Calculated properties

Q: What does r²SCAN+rVV10 give for C8H20N2O4 (P-1)?
A: The nearest neighbours (H–O) is 0.97 Å, the nearest neighbours (H–N) is 1.03 Å, the nearest neighbours (C–H) is 1.09 Å and the nearest neighbours (C–O) is 1.24 Å.

Q: What does DFT-r2SCAN give for ZrWGe (Pnma, No. 62)?
A: The nearest neighbours (W–Ge) is 2.59 Å and the nearest neighbours (Zr–Ge) is 2.76 Å.

Q: What does DFT-r2SCAN give for Ga₈Al₃ (C2/m, No. 12)?
A: The nearest neighbours (Ga–Ga) is 2.82 Å and the nearest neighbours (Ga–Al) is 2.85 Å.

Q: What does DFT-r2SCAN give for ilmenite-type ZnSiO3 (R-3)?
A: The nearest neighbours (Si–O) is 1.77 Å and the nearest neighbours (Zn–O) is 1.97 Å.

Task: estimate the DFT-r2SCAN result for NbAl₁₀ (Fd3̄m, No. 227).
Answer: nearest neighbours (Nb–Al) 2.59 Å and nearest neighbours (Al–Al) 2.66 Å

Task: estimate the DFT-r2SCAN result for SrPb₂OsO₆ (P2₁/c, No. 14).
Answer: nearest neighbours (Os–O) 1.90 Å, nearest neighbours (Pb–O) 2.43 Å and nearest neighbours (Sr–O) 2.46 Å

Task: estimate the r²SCAN+rVV10 result for RbAcS2 (R-3m).
Answer: nearest neighbours (Ac–S) 3.01 Å and nearest neighbours (Rb–S) 3.40 Å

Q: What does DFT-r2SCAN give for BaMgAl (C2/m, No. 12)?
A: The nearest neighbours (Al–Al) is 2.73 Å, the nearest neighbours (Mg–Al) is 2.85 Å and the nearest neighbours (Ba–Al) is 3.58 Å.

Task: estimate the DFT-r2SCAN result for La₂Ni₄CuAs₃ (P4̄m2, No. 115).
Answer: nearest neighbours (Ni–As) 2.38 Å, nearest neighbours (Ni–Cu) 2.38 Å and nearest neighbours (La–Ni) 3.15 Å

Q: What does DFT-r2SCAN give for Zn₃In (Cmcm, No. 63)?
A: The nearest neighbours (Zn–Zn) is 2.53 Å and the nearest neighbours (Zn–In) is 2.85 Å.

Task: estimate the r²SCAN+rVV10 result for CsNaVTe3 (Cmcm).
Answer: nearest neighbours (V–Te) 2.48 Å, nearest neighbours (Na–Te) 3.00 Å and nearest neighbours (Cs–Te) 3.81 Å

Q: What does DFT-r2SCAN give for GdRuGe (Pnma, No. 62)?
A: The nearest neighbours (Ru–Ge) is 2.51 Å and the nearest neighbours (Gd–Ru) is 2.95 Å.